{"formula": "tetragonal hafnium oxide", "xc": "DFT (r2SCAN)", "calculated E_gap [eV]": 5.27, "observed": "HfO2 (monoclinic, P21/c): band gap = 6.0 eV (approximate)"}
{"formula": "hollandite-type KMn₆O₁₂", "sg": "I4/m", "xc": "HSE06, on the structure from r2SCAN+U", "clamped-ion dielectric permittivity ε(∞)": 6.08}
{"formula": "neodymium thorium nitride Nd₃ThN₄", "sg": "Cmmm", "xc": "r2SCAN, with independent particles", "thin-film extinction coefficient (k) at λ = 365 nm": 0.88, "365 nm refractive index (RI) of the film": 2.39}
{"formula": "Sn₄SbTe₇", "sg": "P3̄m1", "xc": "r2SCAN+rVV10", "magnetic moment [μB per atom]": 0.00}
{"formula": "lithium strontium zinc germanide Li₂SrZn₂Ge₂", "sg": "R3̄m", "xc": "DFT (r2SCAN)", "compression modulus [GPa]": 45}
{"formula": "calcium-ferrite-type NaFeSnO₄", "case": "temperature: 300", "xc": "Boltzmann equation in r2SCAN+U", "mode-averaged phonon linewidth normalized by frequency at 300 K in r2SCAN with a Hubbard U correction [%]": 2.1, "κ_C/(κ_P + κ_C) at T = 300 K (r2SCAN+U phonon BTE) [%]": 6.95}
{"formula": "Sr₃B₂N₄", "sg": "Pm3̄m", "xc": "r2SCAN+rVV10", "magnetic moment [μB per atom]": 0.00}
{"formula": "thallium tin sulfide Tl₂SnS₃", "sg": "Cmcm", "xc": "hybrid DFT (HSE06)", "calculated E_gap [eV]": 1.70, "observed": "Tl2SnS3 (monoclinic, C2/m): band gap = 1.44 eV"}
{"formula": "Fe5CoGe6", "sg": "P2/m", "xc": "DFT (r2SCAN)", "cell volume per atom [Å³ per atom]": 14.5}
{"formula": "scandium titanium nitride Sc₂Ti₂N₃", "sg": "C2/m", "xc": "isotropic Eliashberg theory in r2SCAN", "r2SCAN-based isotropic Migdal–Eliashberg critical temperature corrected for spin-orbit interaction where applicable [K]": 0.2}
{"formula": "Cu₂MgGeSe₄", "sg": "I4̄2m", "xc": "strained cells' stresses (r2SCAN+rVV10)", "P-wave modulus M as provided to AMSET [GPa]": 99}
{"formula": "cadmium zinc telluride CdZn₂Te₃", "sg": "Cc", "xc": "an independent-particle absorption spectrum (r2SCAN, shifted to HSE06's gap)", "calculated energy of the absorption threshold above the fundamental gap [eV]": 0.04}